Computed values

Formula	System	Theory	Remark	Binding energy of the Rh 3d5/2 photoemission line (zero at the Fermi level, calibrated using one measured line) [eV]	Rh 3d5/2 core-level shift with respect to the substrate line [eV]
uncovered (111) face of rhodium	surface Rh atom (bonded to 9 Rh, and to Al of the adsorbate; level with the adsorbate-free surface's top heavy atom) beside the adsorbed product of the step AlMe3 → AlMe2* + Me*, adsorbate coverage of 1.01 per nm²	PBEsol ΔSCF on r2SCAN+rVV10 geometries	its lab check passed, but had no case like this; the product may have lower forms	306.83	-0.39